3C-SiC (space group F-43m), W on Si's site, neutral, 2 unpaired electrons
functional: PBEsol (partly with r2SCAN force constants) + T-matrix
remark: not checked against measurements; leaves out scattering by the defect's spin or reorientation; from a small supercell, whose images affect the defect strongly; the force constants are rough; sensitive to a small gap between the defect's levels
minimum resonant phonon-scattering frequency, sharp or broad, from the phase shifts δ(ω): 2.9 THz

carbon (space group Fd-3m), Mn at an interstitial site (Mnᵢ), net charge +1 e
functional: r2SCAN + T-matrix
remark: not checked against measurements; rough, as a distortion around the defect is nearly unstable
minimum resonant phonon-scattering frequency, sharp or broad, from the phase shifts δ(ω): 5.8 THz

indium gallium zinc oxide (space group R3m), Ga-site Pt (Pt_Ga), off-center platinum in the -1 charge state, ordered host model
functional: PBEsol (partly with r2SCAN force constants) + T-matrix
remark: not checked against measurements; the defect's scattering is probably a little low; a charged defect's resonance can depend on the cell's size; the real, disordered material conducts heat much less well
minimum resonant phonon-scattering frequency, sharp or broad, from the phase shifts δ(ω): 2.1 THz

alpha-alumina (space group R-3c), Al-site Ta (Ta_Al), uncharged, 2 unpaired e⁻
functional: r2SCAN + T-matrix
remark: not checked against measurements; leaves out scattering by the defect's spin or reorientation
minimum resonant phonon-scattering frequency, sharp or broad, from the phase shifts δ(ω): 3.6 THz